Computed values

r²SCAN run on 2H-TaSe2 [P63/mmc], neutral Ta vacancy, 24-atom cell, Ta-rich (remark: doubtful: it includes the strain energy of another functional's geometry) finished: ΔEf = 4.1 eV
MACE-MPA-0 (machine-learned potential) run on CaZn2Sb2 [P-3m1], (11-20) surface, 4.5 Å film finished: surface energy = 0.4 J/m^2
GGA-PBEsol run on rock-salt SnTe, (001) facet, 12.6 Å thick film finished: surface energy = 0.2 J/m^2
MEAM (force field) run on NiCu₅ intermetallic [C2/m] finished: volume = 12 Å³ per atom